First-principles data

Task: estimate the r²SCAN+rVV10 result for the reaction Si-CH3 + H2O → Si-OH + CH4 of one molecule with one Si-CH3 bond in hydrogenated amorphous silicon carbide (SiC:H) with 42% H (modelled as Si40C44H60) (at one 1.88 Å bond picked for a low transition state, with the attacked Si bonded to 2 C and 2 Si, and the leaving C to 3 H and 1 Si at angles of 108°, 109° and 114° to the bond, with the molecule beside it, before it reacts) (remark: the glass is a bond-switching model).
Answer: r(Si_attacked–C_leaving) 1.88 Å, d(Si–O) between the attacked atom and the O from the molecule 4.28 Å, O(molecule)–H(transferred) distance 0.97 Å and interatomic distance between the departing C and the migrating H 4.29 Å

Q: What does r²SCAN+rVV10 give for the reaction Si-CH3 + HCl → Si-Cl + CH4 of one molecule with one Si-CH3 bond in methyl-terminated OSG (SiCOH) with Me/Si ≈ 0.67 (Si27C18O45H54 cell) (for a single bond of 1.84 Å chosen as representative, the attacked Si having 3 O and 1 C nearest neighbours and the leaving C having 3 H and 1 Si at 107°, 112° and 113° to the bond, molecule adjacent prior to reaction) (remark: the glass is a bond-switching model)?
A: The r(Si_attacked–C_leaving) is 1.83 Å, the d(Si–Cl) between the attacked atom and the Cl from the molecule is 3.90 Å, the Cl(molecule)–H(transferred) distance is 1.30 Å and the interatomic distance between the departing C and the migrating H is 3.37 Å.

Task: estimate the r²SCAN+rVV10 result for the reaction Si-C + HF → Si-F + H-C of one molecule with one Si-C bond in hydrogenated amorphous silicon carbonitride (SiCN:H) with 21% H (modelled as Si46N32C26H28) (at one 1.91 Å bond picked as typical, with the attacked Si bonded to 2 N and 2 C, and the leaving C to 4 Si at angles of 98°, 118° and 137° to the bond, in the product) (remark: the glass is a bond-switching model; other bonds change too).
Answer: r(Si_attacked–C_leaving) 3.01 Å, d(Si–F) between the attacked atom and the F from the molecule 1.65 Å, F(molecule)–H(transferred) distance 2.07 Å and interatomic distance between the departing C and the migrating H 1.08 Å

Task: estimate the r²SCAN+rVV10 result for the reaction Si-C + H2O → Si-OH + H-C of one molecule with one Si-C bond in SiOCN (amorphous, 11 at% H, model formula Si40O40N18C10H14) (at one 1.88 Å bond picked as typical, with the attacked Si bonded to 2 O, 1 N and 1 C, and the leaving C to 4 Si at angles of 105°, 111° and 122° to the bond, in the product) (remark: the glass is a bond-switching model; other bonds change too).
Answer: r(Si_attacked–C_leaving) 2.85 Å, d(Si–O) between the attacked atom and the O from the molecule 1.67 Å, O(molecule)–H(transferred) distance 2.38 Å and interatomic distance between the departing C and the migrating H 1.08 Å

Task: estimate the r²SCAN+rVV10 result for the reaction Si-C + NH3 → Si-NH2 + H-C of one molecule with one Si-C bond in hydrogenated amorphous silicon carbonitride (SiCN:H) with 39% H (modelled as Si36N22C28H54) (at one 1.96 Å bond picked for a low transition state, with the attacked Si bonded to 1 N and 3 C, and the leaving C to 1 H and 3 Si at angles of 102°, 111° and 121° to the bond, with the molecule beside it, before it reacts) (remark: the glass is a bond-switching model).
Answer: r(Si_attacked–C_leaving) 1.96 Å, d(Si–N) between the attacked atom and the N from the molecule 4.56 Å, N(molecule)–H(transferred) distance 1.02 Å and interatomic distance between the departing C and the migrating H 3.51 Å

Q: What does r²SCAN+rVV10 give for the reaction Si-C + HF → Si-F + H-C of one molecule with one Si-C bond in SiBCN (amorphous, 8 at% H, model formula Si28B24N54C8H10) (at one 1.82 Å bond picked for a low transition state, with the attacked Si bonded to 3 N and 1 C, and the leaving C to 1 B and 2 Si at angles of 106° and 133° to the bond, in the product) (remark: the glass is a bond-switching model; other bonds change too; the attacked bond doesn't fully break)?
A: The r(Si_attacked–C_leaving) is 1.95 Å, the d(Si–F) between the attacked atom and the F from the molecule is 1.72 Å, the F(molecule)–H(transferred) distance is 2.27 Å and the interatomic distance between the departing C and the migrating H is 1.11 Å.

Q: What does r²SCAN+rVV10 give for the reaction Si-C + HCl → Si-Cl + H-C of one molecule with one Si-C bond in amorphous organosilicate dielectric (SiCOH) with a CH2 bridge fraction of 0.25 (model composition Si32C16O48H32) (product formed by breaking one 1.87 Å Si-C bond singled out for a low TS, attacked Si center bearing 2 O and 2 C, outgoing C attached to 2 H and 2 Si with its other bonds 108°, 108° and 120° from the one that breaks) (remark: the glass is a bond-switching model)?
A: The r(Si_attacked–C_leaving) is 3.39 Å, the d(Si–Cl) between the attacked atom and the Cl from the molecule is 2.10 Å, the Cl(molecule)–H(transferred) distance is 2.72 Å and the interatomic distance between the departing C and the migrating H is 1.08 Å.

Task: estimate the r²SCAN+rVV10 result for the reaction Si-CH3 + HCl → Si-Cl + CH4 of one molecule with one Si-CH3 bond in organosilicate glass (SiCOH) with one methyl group to each Si (modelled as Si22C22O33H66) (at one 1.84 Å bond picked for a low transition state, with the attacked Si bonded to 3 O and 1 C, and the leaving C to 3 H and 1 Si at angles of 111°, 111° and 112° to the bond, with the molecule beside it, before it reacts) (remark: the glass is a bond-switching model).
Answer: r(Si_attacked–C_leaving) 1.83 Å, d(Si–Cl) between the attacked atom and the Cl from the molecule 3.79 Å, Cl(molecule)–H(transferred) distance 1.31 Å and interatomic distance between the departing C and the migrating H 3.26 Å

Q: What does r²SCAN+rVV10 give for the reaction Si-CH3 + HCl → Si-Cl + CH4 of one molecule with one Si-CH3 bond in amorphous organosilicate dielectric (SiCOH) averaging 0.33 methyl groups per silicon atom (simulated as Si30C10O55H30) (for a single bond of 1.83 Å chosen as representative, the attacked Si having 3 O and 1 C nearest neighbours and the leaving C having 3 H and 1 Si at 109°, 111° and 112° to the bond, molecule adjacent prior to reaction) (remark: the glass is a bond-switching model)?
A: The r(Si_attacked–C_leaving) is 1.83 Å, the d(Si–Cl) between the attacked atom and the Cl from the molecule is 3.82 Å, the Cl(molecule)–H(transferred) distance is 1.31 Å and the interatomic distance between the departing C and the migrating H is 4.53 Å.